Simulation summary

| compound | symmetry | system | method | result |
|---|---|---|---|---|
| monoclinic MgWSe4 | P2/c | - | GGA-PBEsol | lowest optical phonon at the zone centre (negative if imaginary) 33.12 cm⁻¹ |
| Cu3Au-type Pt3Ge | - | - | rev-vdW-DF2 | lowest optical phonon at the zone centre (negative if imaginary) 54.27 cm⁻¹ |
| tetragonal LiAgMoO4 | I-4 | - | SevenNet-0 (machine-learned potential) | lowest optical phonon at the zone centre (negative if imaginary) 55.56 cm⁻¹ |
| NaHgPS4 | I-4 | - | PET-MAD-S 1.6+D3(BJ) (machine-learned potential) | lowest optical phonon at the zone centre (negative if imaginary) 14.19 cm⁻¹ |
| trigonal InAl2P2As | P3m1 | - | PET-MAD-S 1.6 (machine-learned potential) | lowest optical phonon at the zone centre (negative if imaginary) 58.39 cm⁻¹; mean lattice thermal conductivity at 300 K 24.66 W/(m K); lattice thermal conductivity across the c axis at 300 K 29.92 W/(m K); lattice thermal conductivity along the c axis at 300 K 14.15 W/(m K); mean lattice thermal conductivity at 300 K with a single isotope of each element 24.69 W/(m K) |
| orthorhombic ordered In0.75Al0.25P0.75As0.25 | Pmm2 | - | HSE | lowest optical phonon at the zone centre (negative if imaginary) 59.35 cm⁻¹ |
| rhombohedral Pb2ZnSnTe4 | R-3m | on the lattice of Pb2CdSnTe4 | r²SCAN | lowest optical phonon at the zone centre (negative if imaginary) -55.57 cm⁻¹ |
| hexagonal HfNbAsP | P-6m2 | - | MACE-MPA-0 (machine-learned potential) | lowest optical phonon at the zone centre (negative if imaginary) 77.02 cm⁻¹ |
| triclinic PTeS2 | P1 | - | rVV10 | lowest optical phonon at the zone centre (negative if imaginary) 41.18 cm⁻¹ |
| monoclinic Cs2KCo3Se6 | C2/m | +2.4% biaxial strain in the (100) plane, other dimensions held | r²SCAN | lowest optical phonon at the zone centre (negative if imaginary) 35.66 cm⁻¹ |
| orthorhombic TaNb2W2Ru | Cmmm | - | PET-OMAD-S (machine-learned potential) | lowest optical phonon at the zone centre (negative if imaginary) 53.89 cm⁻¹ |
| rhombohedral Hf2AlC | R-3m | - | r²SCAN | lowest optical phonon at the zone centre (negative if imaginary) 132.7 cm⁻¹ |
| hexagonal BaPdO3 | P63mc | - | SevenNet-0 (machine-learned potential) | lowest optical phonon at the zone centre (negative if imaginary) 57.44 cm⁻¹ |
| cubic K2HfTeO6 | Fm-3m | +1.2% uniaxial strain along [001] | r2SCAN+D3(BJ) | lowest optical phonon at the zone centre (negative if imaginary) 135.2 cm⁻¹; mean electronic relative permittivity 3.853; long-wavelength refractive index (mean over directions) 1.963; birefringence (extraordinary less ordinary index) 0.005 |
| rhombohedral Co2PdSn4 | R-3m | +2.25% biaxial strain in the (0001) plane, other dimensions held | GGA-PBEsol | lowest optical phonon at the zone centre (negative if imaginary) 85.08 cm⁻¹ |
| tetragonal Zr3MoCu2 | P4/mmm | - | PET-OMat-S (machine-learned potential) | lowest optical phonon at the zone centre (negative if imaginary) 62.77 cm⁻¹ |
| monoclinic K2Cd2SSe2 | C2/m | - | GGA-PBEsol | lowest optical phonon at the zone centre (negative if imaginary) 28.55 cm⁻¹; mean electronic relative permittivity 5.337; long-wavelength refractive index (mean over directions) 2.310 |
| alpha-KrF2 | - | at 8 GPa | SevenNet-0+D3(BJ) (machine-learned potential) | lowest optical phonon at the zone centre (negative if imaginary) 88.16 cm⁻¹ |
| orthorhombic IrPt2Ag | Pmmm | - | HSE | lowest optical phonon at the zone centre (negative if imaginary) 93.40 cm⁻¹ |
| MgCd3S4 | R3m | -4.5% biaxial strain in the (10-10) plane | GGA-PBEsol | lowest optical phonon at the zone centre (negative if imaginary) 27.31 cm⁻¹ |
| monoclinic ordered Zr1.5Ti0.5PTe2 | Pm | - | HSE06+D3(BJ) | lowest optical phonon at the zone centre (negative if imaginary) 82.04 cm⁻¹ |
| orthorhombic TeSe3O8 | Ama2 | -3% uniaxial strain along [010] | HSE06+D3(BJ) | lowest optical phonon at the zone centre (negative if imaginary) 28.13 cm⁻¹ |
| trigonal ordered Hf0.5Zr1.5GeN | P3m1 | - | MACE-MPA-0 (machine-learned potential) | lowest optical phonon at the zone centre (negative if imaginary) 67.13 cm⁻¹ |
| monoclinic Cu2HgSiS4 | Pc | +3% shear strain between [001] and [010] | GGA-PBEsol | lowest optical phonon at the zone centre (negative if imaginary) 37.79 cm⁻¹ |
| WMoIrCo | Pmmm | - | PET-OMat-S (machine-learned potential) | lowest optical phonon at the zone centre (negative if imaginary) 113.4 cm⁻¹ |
| rhombohedral LiScSn2O6 | R3 | on the lattice of LiAlSn2O6 | GGA-PBEsol | lowest optical phonon at the zone centre (negative if imaginary) 181.5 cm⁻¹; mean electronic relative permittivity 4.373; long-wavelength refractive index (mean over directions) 2.091; birefringence (extraordinary less ordinary index) -0.039 |
| tetragonal ZrCu2Si2 | I4/mmm | - | PET-OMat-S (machine-learned potential) | lowest optical phonon at the zone centre (negative if imaginary) 146.2 cm⁻¹ |
| monoclinic Sr2SnPbSi | Pm | -2.4% biaxial strain in the (010) plane | r²SCAN | lowest optical phonon at the zone centre (negative if imaginary) 51.10 cm⁻¹ |
| AlB2-type NbB2 | - | +0.8% biaxial strain in the (10-10) plane | PET-OMAD-S (machine-learned potential) | lowest optical phonon at the zone centre (negative if imaginary) 390.0 cm⁻¹ |
| chalcostibite CuSbS2 | - | -0.8% biaxial strain in the (001) plane | GGA-PBEsol | lowest optical phonon at the zone centre (negative if imaginary) 30.43 cm⁻¹ |
| orthorhombic IrRh2Zn | Cmmm | - | GGA-PBEsol | lowest optical phonon at the zone centre (negative if imaginary) 75.35 cm⁻¹ |
| trigonal Y3Ag2Al | P-3m1 | - | GGA-PBEsol | lowest optical phonon at the zone centre (negative if imaginary) 55.30 cm⁻¹; resistivity from phonons at 300 K (in the basal plane) 47.40 μΩ cm; resistivity from phonons at 300 K (along c) 75.42 μΩ cm; electron-phonon coupling constant λ 0.277; electrons' mean free path at 300 K 5.161 nm |